r2SCAN+rVV10 gives tantalum on the aluminum site (Ta_Al) in ordered AlSb0.5As0.5 (P-4m2) (atomically ordered alloy) a tantalum Bader net charge at a total defect charge of +2 of 1.39 e, a tantalum Bader net charge at a total defect charge of +1 of 1.28 e and a tantalum Bader net charge at a total defect charge of 0 of 1.13 e.